Calculated properties

Q: What does hybrid DFT (HSE06) give for monoclinic In6 Se7 (P21/m)?
A: The theoretical band gap Eg is 0.31 eV.
Experiment gives it a band gap of 0.34 eV (monoclinic, In6Te7 type, indirect).